{"compound": "Ba2ErNbO6", "space_group": "Fm-3m", "method": "r2SCAN shifted to the HSE06 gap", "remark": "4f levels left out", "n(0)": 2.06, "clamped-ion dielectric permittivity ε(∞)": 4.23, "real part of the complex refractive index at 589 nm": 2.11, "νd": 31, "photon energy at which the direct absorption coefficient reaches 1 μm⁻¹ [eV]": 4.72, "calculated absorption edge offset above Eg [eV]": 0.23}
{"compound": "Sc2Ru3Cu", "space_group": "R-3m", "method": "DFT (r2SCAN)", "absolute value of the nuclear quadrupole coupling constant of ruthenium [MHz]": 41.4, "highest zero-field quadrupole resonance frequency of the Ru nuclei [MHz]": 11.9, "Vzz at the Cu nucleus [×10²¹ V/m²]": -3.93, "EFG asymmetry parameter η at the Cu site": 0.00, "absolute value of the nuclear quadrupole coupling constant of copper [MHz]": 20.9, "highest zero-field quadrupole resonance frequency of the Cu nuclei [MHz]": 10.5}
{"compound": "BaAgAl2Sn", "space_group": "I4mm, tetragonal", "method": "DFT (r2SCAN)", "worst-axis resistivity scaling figure of merit ρ0 × λ [×10⁻¹⁶ Ω m²]": 126}
{"compound": "GdNiSn", "space_group": "Pnma, orthorhombic", "method": "DFT (r2SCAN)", "compression modulus [GPa]": 92}
{"compound": "CaHfWO6", "space_group": "P-31c, trigonal", "method": "DFT (r2SCAN)", "energy spacing of the two uppermost valence bands [eV]": 0.00}
{"compound": "Ni6GaSn", "space_group": "P4/mmm, tetragonal", "system": "119Sn Mössbauer spectrum", "method": "DFT (r2SCAN)", "δIS (Sn, rel. to CaSnO3 or SnO2) [mm/s]": 1.41, "electric quadrupole splitting at the tin nucleus [mm/s]": -0.21, "Vzz at the Sn nucleus [×10²¹ V/m²]": 2.51, "EFG asymmetry parameter η at the Sn site": 0.00}
{"compound": "C6H4CrErNO6", "space_group": "P212121, orthorhombic", "method": "r2SCAN+rVV10", "average QTAIM atomic volume of N [Å3]": 13.0, "average QTAIM atomic volume of H [Å3]": 6.0, "average QTAIM atomic volume of Er [Å3]": 12.3, "average QTAIM atomic volume of Cr [Å3]": 7.1, "average QTAIM atomic volume of C [Å3]": 9.7, "average QTAIM atomic volume of O [Å3]": 15.4}
{"compound": "Sr2CaAg3Bi4", "space_group": "P-4m2", "method": "r2SCAN+rVV10", "mean ε2 over 800–2500 nm (interband only, no Drude term)": 8.7}
{"compound": "Rb2K4Zn2O5", "space_group": "C2/m, monoclinic", "method": "DFT (r2SCAN)", "effective electron mass at 2° to the [10−1] direction [mₑ]": 0.40, "effective mass of electrons along the crystallographic b axis [mₑ]": 0.44, "electron effective mass along [101] [mₑ]": 0.51}
{"compound": "Sc2Cu", "space_group": "Pnma", "method": "DFT (r2SCAN)", "hyperbolic window width [eV]": 0.00, "mean ε2 over 800–2500 nm (interband only, no Drude term)": 32}
{"compound": "CuBO2", "space_group": "I-42d, tetragonal", "method": "DFT (r2SCAN)", "absolute value of the nuclear quadrupole coupling constant of boron [MHz]": 0.076, "highest zero-field quadrupole resonance frequency of the B nuclei [MHz]": 0.038, "Vzz at the O nucleus [×10²¹ V/m²]": 9.09, "EFG asymmetry parameter η at the O site": 0.63, "absolute value of the nuclear quadrupole coupling constant of oxygen [MHz]": 5.63, "highest zero-field quadrupole resonance frequency of the O nuclei [MHz]": 1.58}
{"compound": "Ba3Au2In4", "space_group": "C2/m", "method": "DFT (r2SCAN)", "shortest Au–In distance [angstrom]": 2.91, "shortest Ba–In distance [angstrom]": 3.40, "shortest Ba–Au distance [angstrom]": 3.41}
{"compound": "Rb2LuF4", "space_group": "I4/mmm, tetragonal", "method": "r2SCAN+rVV10", "shortest Lu–F distance [angstrom]": 2.10, "shortest Rb–F distance [angstrom]": 3.15}
{"compound": "La6SnP2Te3", "space_group": "C2/m, monoclinic", "method": "r2SCAN+rVV10", "unscreened Drude plasma frequency ħω_p [eV]": 2.99, "minimum unscreened plasma energy over polarizations [eV]": 2.50, "lowest plasmon energy ħω_pl [eV]": 14.06, "fraction of incident sunlight absorbed by an opaque specimen [%]": 67, "VLT (10 nm film) [%]": 54, "hyperbolic window width [eV]": 0.00}
{"compound": "LaAsO3", "space_group": "R3m, rhombohedral", "method": "DFT (r2SCAN)", "ΔHf [eV atom⁻¹]": -2.53}
{"compound": "SrCaZn", "space_group": "P4/mmm, tetragonal", "method": "DFT (r2SCAN)", "absorptive part of the interband relative permittivity at 3 eV": 3.1, "absorptive part of the interband relative permittivity at 5 eV": 3.5}